[PBE0] CuAs2O4 (P42/mbc): isotropic shear modulus = 15.1 GPa, polycrystalline elastic modulus E = 37.3 GPa, isotropic Poisson ratio ν = 0.238, elastic tensor component C11 = 20.3 GPa, elastic tensor component C12 = 14.1 GPa, elastic tensor component C13 = 10.4 GPa
[LAK] wolframite TaInO4 (P2/c, monoclinic): isotropic shear modulus = 76.9 GPa, polycrystalline elastic modulus E = 203 GPa, isotropic Poisson ratio ν = 0.319, elastic tensor component C11 = 272 GPa, elastic tensor component C12 = 148 GPa, elastic tensor component C13 = 152 GPa
[r²SCAN+rVV10] EuIrGe3 (I4mm): isotropic shear modulus = 49.7 GPa, polycrystalline elastic modulus E = 129 GPa, isotropic Poisson ratio ν = 0.298, elastic tensor component C11 = 183 GPa, elastic tensor component C12 = 54.2 GPa, elastic tensor component C13 = 76.4 GPa
[SCAN] 211 MAX phase AlCr2C: isotropic shear modulus = 134 GPa, polycrystalline elastic modulus E = 319 GPa, isotropic Poisson ratio ν = 0.188, elastic tensor component C11 = 355 GPa, elastic tensor component C12 = 70.2 GPa, elastic tensor component C13 = 84.9 GPa [experiment: shear modulus 116 GPa (211 MAX phase), Young's modulus 288 GPa (211 MAX phase), Poisson's ratio 0.2]